Formula; Space group; System; Method; Remark; Result
BaNiS₂; P4/nmm; (100)-oriented surface, d_slab = 6.5 Å; PBEsol; -; DOS within ~0.2 eV of E_F 0.703 states/eV per atom
Ti₂Pd₃; Cmcm; (001)-oriented surface, d_slab = 4.6 Å; PBEsol; -; DOS within ~0.2 eV of E_F 0.969 states/eV per atom
2H-Ag; -; (0001)-oriented surface, d_slab = 7.2 Å; SCC-DFTB (tight binding); -; DOS within ~0.2 eV of E_F 0.381 states/eV per atom
AuSn; -; (10-10) film, about 8 Å thick, with Pd for the outermost Sn; revPBE; -; DOS within ~0.2 eV of E_F 0.410 states/eV per atom
TiAl2; Cmmm; (010) surface, 6.0 Å film; RPBE; -; DOS within ~0.2 eV of E_F 0.415 states/eV per atom
Hf₃Ge₂; P4/mbm; -; PBEsol; -; DOS within ~0.2 eV of E_F 0.681 states/eV per atom
W2MoSi6; C2/m; (001) surface, 4.5 Å film; r2SCAN; -; DOS within ~0.2 eV of E_F 0.507 states/eV per atom
MnCoNi2; Pmmm; (110) surface, 8.3 Å film; PW91; -; "DOS within ~0.2 eV of E_F 1.048 states/eV per atom; spin polarization near the Fermi level -58.17 %; maximum local spin moment 3.902 μB"
AuCuSn8; C222; (100) surface, 12.9 Å film; PBEsol; -; DOS within ~0.2 eV of E_F 0.476 states/eV per atom
romarchite (SnO); -; -; PBEsol+D3(BJ); -; DOS within ~0.2 eV of E_F 0.043 states/eV per atom
monoclinic Cr₃Te₄; -; (110)-oriented surface, d_slab = 7.5 Å; PBEsol; -; "DOS within ~0.2 eV of E_F 0.378 states/eV per atom; spin polarization near the Fermi level 99.69 %; maximum local spin moment 3.229 μB"
Ni₂GeSi; Pmc2₁; (010)-oriented surface, d_slab = 16.9 Å; PBEsol; -; DOS within ~0.2 eV of E_F 0.422 states/eV per atom
K₂TlIn; F-43m; (110)-oriented surface, d_slab = 11.6 Å; PBE; doubtful; DOS within ~0.2 eV of E_F 0.442 states/eV per atom
In2BPSb2; P3m1; -; PBE; -; DOS within ~0.2 eV of E_F 0.140 states/eV per atom
HfMoCN; P3m1; (11-20) surface, 8.9 Å film; PBEsol; -; DOS within ~0.2 eV of E_F 0.585 states/eV per atom
TiTa₂Ru₃; P4/mmm; (101)-oriented surface, d_slab = 8.7 Å; PBEsol; -; DOS within ~0.2 eV of E_F 0.766 states/eV per atom
WMo; Cmmm; -; r2SCAN; -; "DOS within ~0.2 eV of E_F 0.480 states/eV per atom; mean Fermi velocity ⟨v_F⟩ 8.172 10⁵ m/s"
Ru₂PtNi; P4mm; (110)-oriented surface, d_slab = 5.7 Å; PBEsol; -; DOS within ~0.2 eV of E_F 1.268 states/eV per atom
CrMnTe₂; P-3m1; (10-10)-oriented surface, d_slab = 10.6 Å; PBE; -; "DOS within ~0.2 eV of E_F 0.551 states/eV per atom; spin polarization near the Fermi level -3.94 %; maximum local spin moment 4.125 μB"
TaS₂; R-3m; -; r²SCAN+D3(BJ); -; DOS within ~0.2 eV of E_F 0.511 states/eV per atom
MnFePdSi; F-43m; -; r2SCAN; -; "DOS within ~0.2 eV of E_F 0.300 states/eV per atom; mean Fermi velocity ⟨v_F⟩ 5.446 10⁵ m/s; spin polarization near the Fermi level 88.34 %; maximum local spin moment 3.417 μB"
Li2MgCd; Fm-3m; (110) surface, 9.5 Å film; PBE; doubtful; DOS within ~0.2 eV of E_F 0.458 states/eV per atom
Co; Fm-3m; (111) surface, 6.1 Å film; PBEsol; -; "DOS within ~0.2 eV of E_F 1.328 states/eV per atom; spin polarization near the Fermi level -78.09 %; maximum local spin moment 1.698 μB"
ThCu2Si2; I4/mmm; -; r2SCAN; -; DOS within ~0.2 eV of E_F 0.273 states/eV per atom